Be₂Hg₃SSe₄ (I-4m2) was studied in PBEsol (remark: without LO-TO splitting), where its top zone-centre optical mode equals 496 1/cm.
Within r2SCAN, Co₄Pd₅In (P4/mmm) (remark: without LO-TO splitting) is found to have a top zone-centre optical mode of 228 1/cm.
Ti3Ta2AlC2 (P3m1) was studied in PET-OMat-S (machine-learned potential) (remark: without LO-TO splitting), where its top zone-centre optical mode equals 645 1/cm.
Within vdW-DF-cx, BaPbI (R-3m) (remark: without LO-TO splitting) is found to have a top zone-centre optical mode of 120 1/cm.